compound  system  theory  remark  permittivity between fields of ±1 MV/cm (normal to the layers)  polarization induced by 1 MV/cm (normal to the layers) [μC/cm²]  energy density stored at 1 MV/cm (normal to the layers) [J/cm³]
a (001) superlattice of anatase TiO2 and ZrO2  2 and 2 cation planes in turn, stress-free, space group P21/m, the ideal anatase cell's axes a ≤ b, single domain at 0 K and fixed strain  DFT (LDA)  the same calculation in r2SCAN+rVV10 missed its lab check  17.7  1.48  0.74